WV [Fd-3m] | r²SCAN | resistivity at 300 K 8.9 μΩ cm
InAlB2Sb4 [Pmm2] | r²SCAN | volume 24.7 Å³ per atom